According to r²SCAN, monoclinic Mg2Cd2ZnHgO6 (space group Cm) has an alloy formation enthalpy from the Cm parent compounds MgCdZnO3 and MgCdHgO3 of 4.965 meV per atom.